Calculated properties

When one HCl molecule in B- and P-doped silica glass with B:P:Si = 3:2:14 (simulated as Si28B6P4O75) is calculated with r2SCAN+rVV10 (remark: not checked against measurements; the glass is a bond-switching model; for the intact gas, which may also react with the glass), the solution energy at the lowest site (from the free gas, negative if bound, median over 5 cells) is -0.54 eV and the solution energy at the lowest site with zero-point energy (from the free gas, negative if bound, median over 5 cells) is -0.48 eV.
When one Kr atom in a-SiO2 (normal density, bond-switching model) is calculated with r2SCAN on r2SCAN+rVV10 geometries (remark: not checked against measurements; the glass is a bond-switching model), the solution energy at the lowest site (from the free gas, negative if bound, median over 5 cells) is -0.04 eV.